r2SCAN meta-GGA predicts that VTaSi in P4/nmm has an E_f of -0.21 eV/atom. PET-OMat-S (machine-learned potential) gives ScSbNi2O6 in R3 (remark: not the ground state) a V/N of 11.2 A^3/atom. HSE06 hybrid DFT predicts that PbSnS3 in C2/m has a V/N of 26.1 A^3/atom. r2SCAN+D3(BJ)-ATM predicts that ordered Hf0.5Zr0.5Si0.5Ge0.5O4 in I-4m2 has a me* of 2.18 mₑ.